DFT results

compound  symmetry  case  method  calculated energy band gap [eV]
tetragonal Heusler FeRh2Sn(100) surface  -  d_slab = 4.1 Å  HSE03  0.00
tetragonal Au2Cu2Sn(100) surface  P4/mbm  d_slab = 6.9 Å  DFT-HSE06  0.00